First-principles data

Within ωB97X-D3(BJ), gaseous GeH3(CF3) (name: (trifluoromethyl)germane) is found to have a Hirshfeld charge on the Ge atom of 0.30 e, a Hirshfeld charge on each H atom of -0.04 e and a Hirshfeld charge on the trifluoromethyl ligand of -0.17 e.

scission of surface-bound HCOOH into surface-bound HCO and OH on Mo(111) was studied in optB88-vdW//rev-vdW-DF2 (remark: the same calculation in rev-vdW-DF2 missed its lab check), where its activation barrier from the adsorbed reactant equals 0.08 eV and its energy of the transition state relative to the gas-phase reactant equals -1.69 eV.

(111) cleavage of cubic copper (space group Fm-3m) (cleaved between atomic layers spaced 2.06 Å apart) was studied in PBEsol on rescaled r2SCAN geometries (remark: not checked against measurements), where its relaxed work of separation (both faces together, in the 1×1 cell) equals 3.29 J/m², its rigid work of separation (both faces together, unrelaxed) equals 3.29 J/m² and its peak traction (in rigid separation, estimated at r2SCAN's peak opening) equals 23.7 GPa.

Bis(tert-butylimido)bis(dimethylamido)molybdenum adsorbed on a full inhibitor layer of trimethoxy(propyl)silane (bound by Si(nPr)(OMe)3 → SiC5H13O2* + CH3O*; 1.7 per nm²) on bare TiN(100) (1.78 nm² cell) was studied in transition-state theory on optB88-vdW//r2SCAN+rVV10 (remark: not checked against measurements; its electronic state is in doubt; with estimated vibrations), where its log10 of the rate constant of molecular desorption in s⁻¹ (150 °C) equals 9.7, its log10 of the rate constant of molecular desorption in s⁻¹ (250 °C) equals 11.6 and its log10 of the rate constant of molecular desorption in s⁻¹ (350 °C) equals 12.9.

An O atom (bonded to 3 In at 2.04 to 2.12 Å) in amorphous In-Zn oxide (In:Zn = 1:1) (defect-free, quenched sample 1) was studied in HSE06 on r2SCAN geometries (remark: such values missed their lab check; a learned potential made the glass), where its quadrupole coupling C_Q of ¹⁷O equals 4.48 MHz.

Within HISS, interstitial Y in diamond cubic Si (space group Fd-3m) (net spin 2 μB at charge +1 and 3 μB at charge 0) (remark: the spin is unsure; such values missed their lab check) is found to have a relaxation energy (charge +1, from the geometry of charge 0) of 0.06 eV, a Huang Rhys factor (charge +1, from the geometry of charge 0) of 2.2, an effective phonon energy (charge +1, along the +1/0 configuration coordinate) of 29 meV, a relaxation energy (charge 0, from the geometry of charge +1) of 0.05 eV, a Huang Rhys factor (charge 0, from the geometry of charge +1) of 1.9 and an effective phonon energy (charge 0, along the +1/0 configuration coordinate) of 28 meV.

Within HSE06 ΔSCF on r2SCAN+rVV10 geometries, an N atom (bonded to 2 C and Hf; one of 2 alike) of intact adsorbed Hf(NMe2)4 on pristine monoclinic HfO2(-111) (coverage 0.76 × 10¹⁴ cm⁻²) (remark: not checked against measurements) is found to have a core-level N 1s binding-energy shift (relative to N bonded to 2 C and Hf in gaseous Hf(NMe2)4) of -0.64 eV.

The reaction O-H* + HfCl4 → O-HfCl3* + HCl at a full inhibitor layer of acetic acid (bound by AcOH + OH* → C2H3O2* + H2O; 3.4 per nm²), less one molecule per cell, on amorphous SiO2 with 4.1 OH per nm² (1.45 nm² cell) was studied in rev-vdW-DF2//r2SCAN+rVV10 (remark: not checked against measurements; one patch of a glass that a learned potential made; the slab has a lower form), where its transition-state energy (relative to the separated reactants) equals -0.27 eV, its activation barrier (from the adsorbed state) equals 0.74 eV, its shift of the transition-state energy by the inhibitor (inhibited less uninhibited surface, each at its best site) equals 0.20 eV, its reaction energy (from the separated reactants to the adsorbed products) equals -0.55 eV and its reaction energy (from the separated reactants to the separated products) equals -0.32 eV.

Within DFT (r2SCAN), a Ga atom (bonded to 5 O; 2.55 Å from the defect) at interstitial H (charge -1; as a hydroxyl; nearest metals Ga at 2.6 Å, Zn at 2.6 Å, Zn at 2.8 Å, In at 2.9 Å and In at 3.1 Å) in InGaZnO4 in the amorphous phase (remark: not checked against measurements; a learned potential made the glass; metals trap two of the electrons, and in HSE06 such forms are almost never as stable as charge +1; without the cell's charged background, about 0.2 eV higher per unit of positive charge; with the core hole its sign may differ) is found to have an initial-state Ga 1s binding-energy shift (relative to its element's mean in the defect-free film) of 0.14 eV and an initial-state Ga 1s binding-energy shift (relative to the same atom without the defect) of -0.17 eV.

Within r2SCAN+rVV10, tetragonal (P42/nmc) HfO2 with Y on 12.5% of the cation sites and compensating vacancies on 3.12% of the O sites, with the dopants filling adjacent cation planes in turn, normal to the polar phase's a axis (Hf28Y4O62 cell at its equilibrium lattice parameters) (remark: this method missed its lab check; the tetragonal cell is distorted, and is tetragonal only on average) is found to have a mean static permittivity (at fixed strain) of 30.2, a lowest principal static permittivity (at fixed strain) of 21.7, a middle principal static permittivity (at fixed strain) of 28.8 and a highest principal static permittivity (at fixed strain) of 40.1.

Within transition-state theory on r2SCAN+rVV10 (no better than guessing on published processes), the initial uptake of bis(ethylcyclopentadienyl)ruthenium after the inhibitor acetylacetone (enol) (100 Pa; a full layer wherever it stays) on bare W(110) surface versus a methylated amorphous SiO2 surface used to model SiOCH, with 2.8 Si-CH3 and 1.4 OH per nm² (precursor supplied at 10 Pa) (remark: this method missed its lab check on sticking probabilities; first steps on ideal surfaces, not a film's selectivity; one patch of a glass that a learned potential made; the slab may have a lower form; this approach missed its lab check on selectivity; uptake on SiOCH may be too high; uptake on W(110) may be too high) is found to have a log10 of the uptake rate on W(110) over that on SiOCH (250 °C) of 3.6 and a log10 of the uptake rate on W(110) over that on SiOCH (350 °C) of 2.1.

Within ωB97X-D3(BJ), gaseous Si(SiCl3)Cl2⁺ (singlet, cation of: dichloro(trichlorosilyl)silicon) is found to have a Si-Si distance of 2.357 Å, a Si-Cl distance (center to ligand) of 1.963 Å, a Cl-Si-Cl angle (at the central atom) of 116 degrees, a smallest Cl-Si-Si angle (at the central atom) of 121 degrees and a largest Cl-Si-Si angle (at the central atom) of 123 degrees.

CF3C(O)CHC(CF)O* dissociation to CC(O)CHC(CF3)O* + F* at the (0001) surface of ruthenium was studied in harmonic transition-state theory on RPBE//rev-vdW-DF2, where its log10 of the forward rate constant in s⁻¹ (200 °C) equals 8.0, its log10 of the forward rate constant in s⁻¹ (300 °C) equals 8.9, its log10 of the forward rate constant in s⁻¹ (400 °C) equals 9.6 and its log10 of the backward rate constant in s⁻¹ (300 °C, per site at unit coverages) equals 2.0.

Within ωB97M-V/SMD//B3LYP-D4, the first transition state (TS1) in the aqueous reaction of F⁻ with Ti(OH)2F-OTi(OH)3 (TiO2 model cluster, Ti-O scission) (3 further explicit waters, etchant at 1 mol/L, a path on which the metal first binds the new group; at this point: Ti-F forms) is found to have a Ti-O Wiberg bond order (bond to the leaving group) of 0.94, an intrinsic atomic orbital charge on the central Ti of 1.56 e, an intrinsic atomic orbital charge on the leaving O of -0.77 e and a Ti-F Wiberg bond order (forming bond) of 0.09.

Interstitial Fe in α-Ga2O3 (space group R-3c) was studied in r2SCAN with HSE06 band edges (remark: a lower state may be missing; a further charge may be stable), where its highest stable charge equals 4 e and its lowest stable charge equals 0.00 e.

gaseous NbCl4(SMe)⁺ (doublet, cation of: tetrachloro(methanethiolato)niobium) was studied in ωB97X-D3(BJ), where its largest Cl-Nb-S angle equals 178 degrees.

Within TASK, V_O near the a-ZrO2/a-SiO2 interface (a-ZrO2 side, 2.7 Å from interface 1, site with 3 Zr nearest neighbors) (remark: one site in one model; shallow levels aren't counted; includes a wider rearrangement of the stack; a lower structure may be missing) is found to have a stable charge with the Fermi level at the VBM of amorphous ZrO2 of 2 e and a stable charge with the Fermi level at the CBM of amorphous ZrO2 of 0.00 e.

Within PBEsol + Boltzmann transport with a constant mean free path, Pt2Mo-type VNi2 (relaxed using the r2SCAN functional, a the shortest axis and c the longest) (remark: the same calculation in r2SCAN missed its lab check; so anisotropic that a polycrystal's value can lie far from the mean) is found to have an apparent carrier density from the size of the mean Hall coefficient at 295 K of 12.8 ×10²² cm⁻³ and a Hall mobility at 295 K per nm of mean free path of 0.725 cm²/(V s).

Within HSE06-D3(BJ)//r2SCAN+rVV10 with a ωB97M-V cluster correction, the reaction GeCl4(g) → GeCl3* + Cl* (dissociative adsorption) at two bonded surface atoms (bare Ge and bare Ge) on Ge(110) surface with its remaining dangling bonds terminated by H (1.36 nm² surface cell) (remark: r2SCAN+rVV10 missed its lab check on barriers) is found to have an activation barrier (from the adsorbed state) of 0.35 eV, a transition-state energy (relative to the separated reactants) of -0.17 eV, a reverse barrier of 2.23 eV and an overall barrier (largest rise from any state to a later one) of 0.35 eV.

Within ωB97X-V, the transition state of the gas-phase reaction RuO4 + Si(NH2)(OSiH3)3 → RuO3(OSi(OSiH3)3)(NH2) (singlet path, step 2 of 2; second reactant: a molecular model of an amino group on oxide; surface modeled: silicon oxynitride) is found to have a magnitude of the imaginary frequency of 149 cm-1 and a total Hirshfeld charge on the first reactant's atoms of -0.03 e.

the Ir(CH3C(O)CC(CH3)O)(C2H4)2/Ir(111) adsorption system was studied in RPBE//rev-vdW-DF2 (remark: the same calculation in rev-vdW-DF2 missed its lab check; some starts fell apart, so it may be short-lived), where its formation energy (against Ir(s), CH4(g), H2O(g) and H2(g)) equals 11.89 eV.

Within r2SCAN+rVV10//rev-vdW-DF2, Al(C2H5)2(CH3) adsorbate on Al3Ti(110), Al-terminated (remark: the same calculation in rev-vdW-DF2 missed its lab check; some starts fell apart, so it may be short-lived) is found to have an adsorption energy (negative if bound) of -1.26 eV and a formation energy (against Al(s), CH4(g) and H2(g)) of 2.72 eV.

Within DFT (r2SCAN), Ar migration by the interstitial mechanism in 4H-SiC (space group P63mc) (path: the lowest for long-range travel within one plane, charge 0) (remark: not checked against measurements) is found to have a migration barrier at a hydrostatic volume change of -1.5% of 2.317 eV, a migration barrier at a hydrostatic volume change of +1.5% of 2.212 eV, a migration barrier at -2% biaxial strain in the (001) plane of 2.576 eV and a migration barrier at -1% strain under uniaxial stress along [100] in the most favourable orientation of 2.293 eV.

Within HSE06 on r2SCAN geometries, an O atom (bonded to 1 In and 2 Zn; 2.31 Å from the defect) at interstitial H (charge +1; as a hydroxyl; nearest metals Zn at 2.5 Å, Zn at 2.6 Å, In at 2.8 Å, Zn at 2.9 Å and Zn at 3.0 Å) in amorphous multicomponent oxide with In, Ga and Zn cations in a mole ratio of 2:1:2 (remark: such values missed their lab check; a learned potential made the glass) is found to have a quadrupole coupling C_Q of ¹⁷O of 3.25 MHz.

Cr adatom on freestanding 1T-PtSe2 (monolayer) with an isolated Pt vacancy (adsorption from the upper side, 47 sheet atoms per supercell) was studied in HSE06+rVV10 on r2SCAN+rVV10 geometries, where its highest filled level relative to the vacuum (on the atom's side) equals -6.03 eV and its lowest empty level relative to the vacuum (on the atom's side) equals -5.72 eV.

Within r2SCAN+rVV10, pyridine adsorbed on hydroxylated α-Al2O3(0001), with 15.3 bridging OH per nm² (non-dissociative adsorption, θ = 0.73 nm⁻²) (remark: not checked against measurements) is found to have an adsorption energy (negative if bound) of -0.63 eV.

Within DD-PBE0, the N_O defect in a-In-Ga-Zn-O with a cation ratio of In:Ga:Zn = 2:1:1 (O site, first coordination shell in the undefected structure: 2 Ga (1.83, 1.84 Å) + 1 Zn (2.03 Å)) (remark: a learned potential made the glass; not checked against measurements, and a related check on crystals missed; one site in one model) is found to have a reaction energy of filling the O vacancy (negative if favourable) (from ½N2, charge 0 when empty and -1 when filled, Fermi level at the conduction band minimum) of -0.12 eV and a reaction energy of filling the O vacancy (negative if favourable) (from ½N2, charge +2 when empty and -1 when filled, Fermi level at the conduction band minimum) of -0.07 eV.

the gas-phase reaction WCl5 + SiH3OSiOSiH3 → W(SiCl(OSiH3)2)Cl4 (second reactant: a molecular model of a twofold Si, which is a silylene; surface modeled: silica) was studied in r2SCAN-D4//ωB97X-D3(BJ) (remark: not checked against measurements; the new group bends back onto the metal, which a surface may not allow; strong spin-orbit coupling is left out; the bond is only partly broken in the product), where its reaction enthalpy at 298 K equals -187.9 kJ/mol.

Within r2SCAN-D4/SMD//B3LYP-D4 with no outer waters, the aqueous-phase complexation of [CoF4(H2O)2]⁻ with F⁻ yielding [CoF5(H2O)]²⁻ and H2O (remark: the same calculation in ωB97M-V/SMD missed its lab check; the method's mean absolute error on like measurements is 8.8 log units; a species may have a lower form) is found to have a log10 of the binding constant at 25 °C of 8.7.

Within DFT (r2SCAN), monoclinic (P21/c) ZrO2 with Sn on 6.25% of the cation sites (stress-free, one quasi-random Zr30Sn2O64 cell) is found to have a mean static permittivity (at fixed strain) of 20.0, a lowest principal static permittivity (at fixed strain) of 16.4, a middle principal static permittivity (at fixed strain) of 20.8 and a highest principal static permittivity (at fixed strain) of 22.8.

Within scalar-relativistic ωB97M-V, an isolated pair of neutral Ga and Br atoms (lowest electronic state found, head-on collision, by centre-of-mass energy) (remark: not checked against measurements) is found to have a distance of closest approach (at 1000 eV) of 0.595 Å and a distance of closest approach (at 3000 eV) of 0.4141 Å.

Within r2SCAN+rVV10//rev-vdW-DF2, CH3N(C)CH2CNCH3* dissociation to CH3N(C)CH2CNCH2* + H* at the (0001) surface of cobalt (remark: not checked against measurements; its magnetic state may differ from rev-vdW-DF2's) is found to have a reaction energy (each species adsorbed separately) of 0.73 eV.